one W adatom on strained Al(111) (ε_xx = ε_yy = +1.5%) / transition-state theory on r²SCAN+rVV10 (remark: not checked against measurements; the prefactor is assumed, and may be tenfold off) / rate constant k_ex(25 °C) per path for exchange with a surface atom 4.4e+10 s⁻¹ / rate constant k_ex(100 °C) per path for exchange with a surface atom 1.5e+11 s⁻¹
a single Ti adatom on Cu(110) under 1.5% of biaxial compression / transition-state theory on RPBE with r²SCAN+rVV10's prefactor (remark: not checked against measurements; the prefactor is assumed, and may be tenfold off; only a scale, as the barrier is under 3 kT) / rate constant k_ex(400 °C) per path for exchange with a surface atom 2.2e+11 s⁻¹
Zn adatom on Mg(0001) / transition-state theory on r²SCAN+rVV10 (remark: this method missed its lab check on barriers; the prefactor is assumed, and may be tenfold off) / rate constant k_ex(25 °C) per path for exchange with a surface atom 530 s⁻¹ / rate constant k_ex(100 °C) per path for exchange with a surface atom 43000 s⁻¹ / rate constant k_ex(250 °C) per path for exchange with a surface atom 6.3e+06 s⁻¹ / rate constant k_ex(400 °C) per path for exchange with a surface atom 1e+08 s⁻¹
a single Nb adatom on Rh(100) / transition-state theory on r²SCAN+rVV10 (remark: this method missed its lab check on barriers; the adatom is metastable, as it's lower once it enters or rearranges the surface; the program warned about an electronic state; the prefactor is assumed, and may be tenfold off) / rate constant k_ex(25 °C) per path for exchange with a surface atom 4.7e-08 s⁻¹ / rate constant k_ex(100 °C) per path for exchange with a surface atom 0.00042 s⁻¹ / rate constant k_ex(250 °C) per path for exchange with a surface atom 14 s⁻¹ / rate constant k_ex(400 °C) per path for exchange with a surface atom 4300 s⁻¹
a single Pd adatom on two layers of pseudomorphic Pd on Mo(110) / transition-state theory on RPBE with r²SCAN+rVV10's prefactor (remark: not checked against measurements; the adatom is partly embedded, or the surface buckles under it; probably depends on the cell's size; the added element's arrangement is assumed; the prefactor is assumed, and may be tenfold off) / rate constant k_ex(25 °C) per path for exchange with a surface atom 5.5e-06 s⁻¹ / rate constant k_ex(100 °C) per path for exchange with a surface atom 0.020 s⁻¹ / rate constant k_ex(250 °C) per path for exchange with a surface atom 230 s⁻¹ / rate constant k_ex(400 °C) per path for exchange with a surface atom 40000 s⁻¹